First-principles data

RbLiCd2Bi2 intermetallic in P-3m1, trigonal, temperature: 600 by scattering in proportion to the density of states in r2SCAN with spin-orbit coupling -> Seebeck coefficient without doping at 600 K, with scattering in proportion to the density of states -78 μV/K
barium pernitride in C2/c, monoclinic by r2SCAN+D3 -> least plasma energy over polarisations 2.85 eV, share of sunlight that a flat surface absorbs 32 %
sodium nickel germanide Na3NiGe3 in Cmcm, orthorhombic, wavelength: 633, thickness: 10 by r2SCAN+rVV10 -> yellowness b* 10, chroma C* 10, share of sunlight that a flat surface absorbs 58 %, transmittance of daylight through a film 10 nm thick 46 %, width of the hyperbolic range of photon energy 0.60 eV, contrast of the reflectance between polarisations at 633 nm 24 points
tungsten molybdenum selenide WMoSe4 in P-6m2, hexagonal by r2SCAN with spin-orbit coupling -> spin splitting at the valence edge in r2SCAN 471 meV, spin splitting at the conduction edge in r2SCAN 21 meV, valley splitting of the valence edge in r2SCAN 471 meV